{"formula": "Ga₂SiGeO₆", "sg": "P31m, trigonal", "case": "pressure: 9 GPa", "xc": "r2SCAN meta-GGA", "m_e* [m_e]": 0.37}
{"formula": "EuLiTeF", "sg": "P4/nmm", "xc": "PBEsol+SOC", "net spin moment [Bohr magnetons per atom]": 1.74}
{"formula": "La₄Co₄AlGa", "sg": "C2, monoclinic", "xc": "PET-OMat-S (machine-learned potential)", "heat of formation [eV per atom]": -0.27}
{"formula": "Ca₂PtNi₃", "sg": "R3̄m, rhombohedral", "xc": "HSE06 hybrid DFT", "heat of formation [eV per atom]": -0.36}